Simulation summary

- TaNbC2 (R-3m), neutral C vacancy defect (VC), 28-atom supercell, elemental reference states: SevenNet-l3i5 (machine-learned potential) ΔE_f 0.26 eV
- Sn2Si4C3Ge3 (Pmm2), neutral C self-interstitial (C_i), 24-atom supercell, elemental reference states: PBE (remark: doubtful: it includes the strain energy of another functional's geometry) ΔE_f 1.81 eV
- TiSSe (P3m1), neutral Se vacancy defect (VSe), 27-atom supercell, elemental reference states: r2SCAN+rVV10 (remark: doubtful: it includes the strain energy of another functional's geometry) ΔE_f 2.15 eV
- Hf2Zr3NbN6 (P2/m), neutral O interstitial, 24-atom cell, from the pure elements: MACE-MPA-0 (machine-learned potential) ΔE_f -0.25 eV
- Ti2HfCN2 (Imm2), neutral N vacancy defect (VN) (site 1 of 2), 30-atom supercell, elemental reference states: PET-OMat-S (machine-learned potential) ΔE_f 2.77 eV
- Li4Cd2PbSn (R-3m), neutral Li vacancy defect (VLi) (14-fold site), 32-atom supercell, elemental reference states: PBE (remark: doubtful) ΔE_f 1.00 eV
- ScInSi2O7 (C2), neutral O vacancy (site 2 of 4), 33-atom cell, from the pure elements: PBEsol ΔE_f 4.89 eV
- Ge5SiN8 (I-4), neutral Ge vacancy (site 1 of 2), 28-atom cell, from the pure elements: r2SCAN (remark: doubtful: it includes the strain energy of another functional's geometry) ΔE_f 7.92 eV